Calculated properties

Calculations on EuSiF₆ [#166] with a learned potential, on slabs that it relaxed and DFT didn't yield an area-weighted surface energy of the Wulff shape (MLIP-relaxed slabs, no DFT relaxation) of 0.45 J/m², a Wulff area fraction of the main facet family from slabs relaxed with a machine-learning potential but not with DFT of 73 %, a Wulff shape flatness (MLIP-relaxed slabs, no DFT relaxation) of 1, a Wulff shape elongation (MLIP-relaxed slabs, no DFT relaxation) of 1.74 and a sphericity Ψ of the Wulff construction from slabs optimized with a machine-learned interatomic potential and not with DFT of 0.87. With a learned potential, on slabs that it relaxed and DFT didn't, we obtain for CaMgGa₂C₆ [#183] an area-weighted surface energy of the Wulff shape (MLIP-relaxed slabs, no DFT relaxation) of 0.88 J/m², a Wulff area fraction of the main facet family from slabs relaxed with a machine-learning potential but not with DFT of 62 %, a Wulff shape flatness (MLIP-relaxed slabs, no DFT relaxation) of 4.16, a Wulff shape elongation (MLIP-relaxed slabs, no DFT relaxation) of 1 and a sphericity Ψ of the Wulff construction from slabs optimized with a machine-learned interatomic potential and not with DFT of 0.68. Calculations on BaPt(SeO3)2 [C2/m] with a learned potential, on slabs that it relaxed and DFT didn't yield an area-weighted surface energy of the Wulff shape (MLIP-relaxed slabs, no DFT relaxation) of 0.46 J/m², a Wulff area fraction of the main facet family from slabs relaxed with a machine-learning potential but not with DFT of 51 %, a Wulff shape flatness (MLIP-relaxed slabs, no DFT relaxation) of 2.45, a Wulff shape elongation (MLIP-relaxed slabs, no DFT relaxation) of 1.15 and a sphericity Ψ of the Wulff construction from slabs optimized with a machine-learned interatomic potential and not with DFT of 0.75. Calculations on Gd₂O₂ClF [#38] with a learned potential, on slabs that it relaxed and DFT didn't yield an area-weighted surface energy of the Wulff shape (MLIP-relaxed slabs, no DFT relaxation) of 0.80 J/m², a Wulff area fraction of the main facet family from slabs relaxed with a machine-learning potential but not with DFT of 38 %, a Wulff shape flatness (MLIP-relaxed slabs, no DFT relaxation) of 1.32, a Wulff shape elongation (MLIP-relaxed slabs, no DFT relaxation) of 1.07 and a sphericity Ψ of the Wulff construction from slabs optimized with a machine-learned interatomic potential and not with DFT of 0.87. With a learned potential, on slabs that it relaxed and DFT didn't, we obtain for Sm2O3 [R-3c] an area-weighted surface energy of the Wulff shape (MLIP-relaxed slabs, no DFT relaxation) of 1.18 J/m², a Wulff area fraction of the main facet family from slabs relaxed with a machine-learning potential but not with DFT of 58 %, a Wulff shape flatness (MLIP-relaxed slabs, no DFT relaxation) of 1, a Wulff shape elongation (MLIP-relaxed slabs, no DFT relaxation) of 1.08 and a sphericity Ψ of the Wulff construction from slabs optimized with a machine-learned interatomic potential and not with DFT of 0.93. Calculations on La2TeS2 [P-3m1] with a learned potential, on slabs that it relaxed and DFT didn't yield an area-weighted surface energy of the Wulff shape (MLIP-relaxed slabs, no DFT relaxation) of 0.60 J/m², a Wulff area fraction of the main facet family from slabs relaxed with a machine-learning potential but not with DFT of 77 %, a Wulff shape flatness (MLIP-relaxed slabs, no DFT relaxation) of 1.04, a Wulff shape elongation (MLIP-relaxed slabs, no DFT relaxation) of 1 and a sphericity Ψ of the Wulff construction from slabs optimized with a machine-learned interatomic potential and not with DFT of 0.86. Calculations on Sc₂Rh₅B₂Sb [#127] with a learned potential, on slabs that it relaxed and DFT didn't yield an area-weighted surface energy of the Wulff shape (MLIP-relaxed slabs, no DFT relaxation) of 2.08 J/m², a Wulff area fraction of the main facet family from slabs relaxed with a machine-learning potential but not with DFT of 31 %, a Wulff shape flatness (MLIP-relaxed slabs, no DFT relaxation) of 1, a Wulff shape elongation (MLIP-relaxed slabs, no DFT relaxation) of 1.01 and a sphericity Ψ of the Wulff construction from slabs optimized with a machine-learned interatomic potential and not with DFT of 0.96. Calculations on Mo₄As [#129] with a learned potential, on slabs that it relaxed and DFT didn't yield an area-weighted surface energy of the Wulff shape (MLIP-relaxed slabs, no DFT relaxation) of 1.32 J/m², a Wulff area fraction of the main facet family from slabs relaxed with a machine-learning potential but not with DFT of 64 %, a Wulff shape flatness (MLIP-relaxed slabs, no DFT relaxation) of 3.35, a Wulff shape elongation (MLIP-relaxed slabs, no DFT relaxation) of 1 and a sphericity Ψ of the Wulff construction from slabs optimized with a machine-learned interatomic potential and not with DFT of 0.72. Calculations on Y₂CuP₂I [#160] with a learned potential, on slabs that it relaxed and DFT didn't yield an area-weighted surface energy of the Wulff shape (MLIP-relaxed slabs, no DFT relaxation) of 0.40 J/m², a Wulff area fraction of the main facet family from slabs relaxed with a machine-learning potential but not with DFT of 67 %, a Wulff shape flatness (MLIP-relaxed slabs, no DFT relaxation) of 4.57, a Wulff shape elongation (MLIP-relaxed slabs, no DFT relaxation) of 1 and a sphericity Ψ of the Wulff construction from slabs optimized with a machine-learned interatomic potential and not with DFT of 0.61. Calculations on SrGeF₆ (strontium hexafluorogermanate) [#166] with a learned potential, on slabs that it relaxed and DFT didn't yield an area-weighted surface energy of the Wulff shape (MLIP-relaxed slabs, no DFT relaxation) of 0.38 J/m², a Wulff area fraction of the main facet family from slabs relaxed with a machine-learning potential but not with DFT of 74 %, a Wulff shape flatness (MLIP-relaxed slabs, no DFT relaxation) of 1, a Wulff shape elongation (MLIP-relaxed slabs, no DFT relaxation) of 1.84 and a sphericity Ψ of the Wulff construction from slabs optimized with a machine-learned interatomic potential and not with DFT of 0.86. Calculations on PrCoSi [#129] with a learned potential, on slabs that it relaxed and DFT didn't yield an area-weighted surface energy of the Wulff shape (MLIP-relaxed slabs, no DFT relaxation) of 1.24 J/m², a Wulff area fraction of the main facet family from slabs relaxed with a machine-learning potential but not with DFT of 42 %, a Wulff shape flatness (MLIP-relaxed slabs, no DFT relaxation) of 1.99, a Wulff shape elongation (MLIP-relaxed slabs, no DFT relaxation) of 1 and a sphericity Ψ of the Wulff construction from slabs optimized with a machine-learned interatomic potential and not with DFT of 0.86. Calculations on Cu2Sb-type manganese aluminum germanide with a learned potential, on slabs that it relaxed and DFT didn't yield an area-weighted surface energy of the Wulff shape (MLIP-relaxed slabs, no DFT relaxation) of 1.50 J/m², a Wulff area fraction of the main facet family from slabs relaxed with a machine-learning potential but not with DFT of 58 %, a Wulff shape flatness (MLIP-relaxed slabs, no DFT relaxation) of 1, a Wulff shape elongation (MLIP-relaxed slabs, no DFT relaxation) of 1.11 and a sphericity Ψ of the Wulff construction from slabs optimized with a machine-learned interatomic potential and not with DFT of 0.94. With a learned potential, on slabs that it relaxed and DFT didn't, we obtain for Y₂Ni₂I [#194] an area-weighted surface energy of the Wulff shape (MLIP-relaxed slabs, no DFT relaxation) of 0.80 J/m², a Wulff area fraction of the main facet family from slabs relaxed with a machine-learning potential but not with DFT of 50 %, a Wulff shape flatness (MLIP-relaxed slabs, no DFT relaxation) of 2.29, a Wulff shape elongation (MLIP-relaxed slabs, no DFT relaxation) of 1 and a sphericity Ψ of the Wulff construction from slabs optimized with a machine-learned interatomic potential and not with DFT of 0.83. Calculations on La₂H₂Se [#164] (face: (0 0 1)) with a learned potential, on slabs that it relaxed and DFT didn't yield an area-weighted surface energy of the Wulff shape (MLIP-relaxed slabs, no DFT relaxation) of 0.89 J/m², a Wulff area fraction of the main facet family from slabs relaxed with a machine-learning potential but not with DFT of 82 %, a Wulff shape flatness (MLIP-relaxed slabs, no DFT relaxation) of 1, a Wulff shape elongation (MLIP-relaxed slabs, no DFT relaxation) of 1.1, a sphericity Ψ of the Wulff construction from slabs optimized with a machine-learned interatomic potential and not with DFT of 0.86 and an area fraction of {001} facets in the Wulff shape (MLIP-relaxed slabs, no DFT relaxation) of 9 %. With a learned potential, on slabs that it relaxed and DFT didn't, we obtain for Na2Eu2Ir [P-3m1] (face: (0 0 1)) an area-weighted surface energy of the Wulff shape (MLIP-relaxed slabs, no DFT relaxation) of 0.31 J/m², a Wulff area fraction of the main facet family from slabs relaxed with a machine-learning potential but not with DFT of 45 %, a Wulff shape flatness (MLIP-relaxed slabs, no DFT relaxation) of 2.2, a Wulff shape elongation (MLIP-relaxed slabs, no DFT relaxation) of 1, a sphericity Ψ of the Wulff construction from slabs optimized with a machine-learned interatomic potential and not with DFT of 0.83 and an area fraction of {001} facets in the Wulff shape (MLIP-relaxed slabs, no DFT relaxation) of 45 %. With a learned potential, on slabs that it relaxed and DFT didn't, we obtain for CsZrNi₂P₂ [#164] (face: (0 0 1)) an area-weighted surface energy of the Wulff shape (MLIP-relaxed slabs, no DFT relaxation) of 0.79 J/m², a Wulff area fraction of the main facet family from slabs relaxed with a machine-learning potential but not with DFT of 43 %, a Wulff shape flatness (MLIP-relaxed slabs, no DFT relaxation) of 1.79, a Wulff shape elongation (MLIP-relaxed slabs, no DFT relaxation) of 1, a sphericity Ψ of the Wulff construction from slabs optimized with a machine-learned interatomic potential and not with DFT of 0.87 and an area fraction of {001} facets in the Wulff shape (MLIP-relaxed slabs, no DFT relaxation) of 43 %. With a learned potential, on slabs that it relaxed and DFT didn't, we obtain for BaSeO₃ (barium selenite) [#11] an area-weighted surface energy of the Wulff shape (MLIP-relaxed slabs, no DFT relaxation) of 0.43 J/m², a Wulff area fraction of the main facet family from slabs relaxed with a machine-learning potential but not with DFT of 45 %, a Wulff shape flatness (MLIP-relaxed slabs, no DFT relaxation) of 1.35, a Wulff shape elongation (MLIP-relaxed slabs, no DFT relaxation) of 1.06 and a sphericity Ψ of the Wulff construction from slabs optimized with a machine-learned interatomic potential and not with DFT of 0.85. Calculations on Ca₃NdNi₄ [#166] with a learned potential, on slabs that it relaxed and DFT didn't yield an area-weighted surface energy of the Wulff shape (MLIP-relaxed slabs, no DFT relaxation) of 0.77 J/m², a Wulff area fraction of the main facet family from slabs relaxed with a machine-learning potential but not with DFT of 45 %, a Wulff shape flatness (MLIP-relaxed slabs, no DFT relaxation) of 2.14, a Wulff shape elongation (MLIP-relaxed slabs, no DFT relaxation) of 1 and a sphericity Ψ of the Wulff construction from slabs optimized with a machine-learned interatomic potential and not with DFT of 0.86. With a learned potential, on slabs that it relaxed and DFT didn't, we obtain for SrMgF₄ (strontium magnesium fluoride) [#36] an area-weighted surface energy of the Wulff shape (MLIP-relaxed slabs, no DFT relaxation) of 0.74 J/m², a Wulff area fraction of the main facet family from slabs relaxed with a machine-learning potential but not with DFT of 34 %, a Wulff shape flatness (MLIP-relaxed slabs, no DFT relaxation) of 1.48, a Wulff shape elongation (MLIP-relaxed slabs, no DFT relaxation) of 1.29 and a sphericity Ψ of the Wulff construction from slabs optimized with a machine-learned interatomic potential and not with DFT of 0.88. With a learned potential, on slabs that it relaxed and DFT didn't, we obtain for BaHgF₄ [#166] an area-weighted surface energy of the Wulff shape (MLIP-relaxed slabs, no DFT relaxation) of 0.30 J/m², a Wulff area fraction of the main facet family from slabs relaxed with a machine-learning potential but not with DFT of 83 %, a Wulff shape flatness (MLIP-relaxed slabs, no DFT relaxation) of 1, a Wulff shape elongation (MLIP-relaxed slabs, no DFT relaxation) of 1.6 and a sphericity Ψ of the Wulff construction from slabs optimized with a machine-learned interatomic potential and not with DFT of 0.84. With a learned potential, on slabs that it relaxed and DFT didn't, we obtain for BaMg₂F₆ [#12] an area-weighted surface energy of the Wulff shape (MLIP-relaxed slabs, no DFT relaxation) of 0.52 J/m², a Wulff area fraction of the main facet family from slabs relaxed with a machine-learning potential but not with DFT of 49 %, a Wulff shape flatness (MLIP-relaxed slabs, no DFT relaxation) of 1.18, a Wulff shape elongation (MLIP-relaxed slabs, no DFT relaxation) of 1.38 and a sphericity Ψ of the Wulff construction from slabs optimized with a machine-learned interatomic potential and not with DFT of 0.88. With a learned potential, on slabs that it relaxed and DFT didn't, we obtain for CaSn₂P₂ [#166] an area-weighted surface energy of the Wulff shape (MLIP-relaxed slabs, no DFT relaxation) of 0.45 J/m², a Wulff area fraction of the main facet family from slabs relaxed with a machine-learning potential but not with DFT of 42 %, a Wulff shape flatness (MLIP-relaxed slabs, no DFT relaxation) of 1.64, a Wulff shape elongation (MLIP-relaxed slabs, no DFT relaxation) of 1 and a sphericity Ψ of the Wulff construction from slabs optimized with a machine-learned interatomic potential and not with DFT of 0.84. With a learned potential, on slabs that it relaxed and DFT didn't, we obtain for CsNaBe2P2 [P-3m1] (face: (0 0 1)) an area-weighted surface energy of the Wulff shape (MLIP-relaxed slabs, no DFT relaxation) of 0.59 J/m², a Wulff area fraction of the main facet family from slabs relaxed with a machine-learning potential but not with DFT of 51 %, a Wulff shape flatness (MLIP-relaxed slabs, no DFT relaxation) of 1.21, a Wulff shape elongation (MLIP-relaxed slabs, no DFT relaxation) of 1, a sphericity Ψ of the Wulff construction from slabs optimized with a machine-learned interatomic potential and not with DFT of 0.93 and an area fraction of {001} facets in the Wulff shape (MLIP-relaxed slabs, no DFT relaxation) of 25 %. Calculations on LuSF [#166] with a learned potential, on slabs that it relaxed and DFT didn't yield an area-weighted surface energy of the Wulff shape (MLIP-relaxed slabs, no DFT relaxation) of 0.82 J/m², a Wulff area fraction of the main facet family from slabs relaxed with a machine-learning potential but not with DFT of 70 %, a Wulff shape flatness (MLIP-relaxed slabs, no DFT relaxation) of 1, a Wulff shape elongation (MLIP-relaxed slabs, no DFT relaxation) of 1.32 and a sphericity Ψ of the Wulff construction from slabs optimized with a machine-learned interatomic potential and not with DFT of 0.88.